First-principles data

TiMn2Na2Se6 in C2/m, No. 12 by r2SCAN meta-GGA => enthalpy of formation -1.1 eV atom⁻¹